DFT results

HSE06@PBE predicts that the (110) surface of diamond cubic Si [Fd-3m] (7.7 Å film, hydrogen-capped) has an EA of 3.3 eV. AM05 predicts that TiFeS2 [P-3m1, no. 164] has a calculated energy band gap of 0.0 eV. SevenNet-l3i5 (machine-learned potential) predicts that Mo3Al [Immm, no. 71] has a Hill shear modulus of 51.34 GPa, a VRH-averaged elastic modulus E of 142.7 GPa, a Poisson's ratio (Voigt–Reuss–Hill average) of 0.389, a longitudinal wave velocity of the polycrystalline aggregate of 5.814 km s⁻¹, a transverse sound velocity vt of the polycrystalline aggregate of 2.476 km s⁻¹ and a θD from elastic constants of 333.4 K. GGA-PBE gives the (010) surface of Pt4GeSi [C2/m] (8.0 Å film) a mean nearest-neighbor separation of 2.439 Å, a slab thickness between the outermost nuclei of 6.396 Å and a min. internuclear distance of 2.328 Å. DFT-LDA predicts that a sheet of 1T-titanium diselenide [P-3m1, no. 164] (2 layers thick) has an electronic density of states near the Fermi level (within about 0.2 eV) of 0.297 states/eV per atom. vdW-DF-cx gives the (0001) surface of TaGe2 [P6222] (13.6 Å film) a calculated energy band gap of 0.0 eV. Measurements on bulk TaGe2 (C40, P6222) find a band gap of 0 eV (a metal, no gap). GFN1-xTB (tight binding) predicts that ordered Sn0.375Si0.125Ge0.5 [R3, no. 146] has a mean atomic volume of 24 A^3/atom. HSE06@PBE gives ordered Sn0.5Si0.5O2(010) [Cmmm, no. 65] (slab thickness = 6.4 Å) an ionization potential (IP) of 8.8 eV. GGA-PBE gives ordered Cd0.25Zn0.75O [P3m1, no. 156] a formation energy of -1.3 eV per atom. SevenNet-l3i5 (machine-learned potential) predicts that HfWN2(11-20) [P-6m2, no. 187] (slab thickness = 8.8 Å) has a surface formation energy of 1.4 J m-2. GGA-PBEsol gives tungsten mononitride(10-10) [P63mc, no. 186] (slab thickness = 7.5 Å) a workfunction of 4.4 eV. As measured, WN (phase not stated) has a work function of 5 eV (capacitor top electrode material). GGA-PBE gives a sheet of niobium disulfide an a-axis lattice constant of 3.342 Å and a separation of the outermost nuclei along the surface normal of 3.124 Å. GGA-PBE predicts that Ti2MoAl(110) [Fm-3m, no. 225] (slab thickness = 8.9 Å) has a workfunction of 4.4 eV. r2SCAN meta-GGA predicts that the (001) surface of rock-salt KCl [Fm-3m] (18.7 Å film) (remark: doubtful: it includes the strain energy of another functional's geometry) has a surface formation energy of 0.1 J m-2. When it is measured, the surface energy is 0.11 J/m² ((001) face, extrapolated to 0 K, cleavage or contact angle). GGA-PBE gives the (11-20) surface of wurtzite HgSe [P63mc] (8.7 Å film) an ionization potential (IP) of 5.4 eV. In experiments on HgSe (F-43m), the ionisation energy is 5.8 eV (photoelectric threshold). PBE+D3(BJ) gives Ca3ZnF8 [Pm-3m, no. 221] a me* of 0.58 mₑ. HSE06 hybrid DFT gives a sheet of Ge3H (with Cl for the outermost H) an ionization potential (IP) of 6.3 eV. WC gives the (001) surface of wolframite-type ScTaO4 [P2/c] (10.1 Å film) an EA of 3.3 eV. GGA-PBE predicts that a neutral K vacancy defect in K2NaCl3 [P-3m1, no. 164] (24-atom simulation cell) has an average displacement of first-nearest-neighbor atoms away from the defect site of 0.108 Å and a displacement d_max of the most displaced host atom of 0.115 Å. r2SCAN+D3(BJ) predicts that Se-site I (site 2 of 3) in ordered PtSe1.5Te0.5 [P3m1, no. 156] (16.7% I doping) has an a-axis lattice constant of 3.854 Å and a unit-cell edge length c of 10.53 Å. GGA-PBE gives dinickel boride(101) [I4/mcm, no. 140] (slab thickness = 6.5 Å) a surface formation energy of 2.3 J m-2. r2SCAN meta-GGA gives Cd3Se2S [Imm2, no. 44] a calculated direct band gap of 1.070 eV. GGA-PBE predicts that the (0001) surface of NbMo2 [P-3m1] (11.2 Å film) has a workfunction of 3.9 eV. GGA-PBEsol predicts that CuPt-ordered InP0.5As0.5(11-20) (slab thickness = 6.3 Å) has a calculated energy band gap of 0.4 eV.